Calculated properties

- BeNaAgSiSe4 (I-4, No. 82): GGA-PBEsol (remark: doubtful: the cell and its end members may not have kept one structure) BeAg2SiSe4–BeNa2SiSe4 mixing energy (I-4 endmembers as reference) 28.18 meV per atom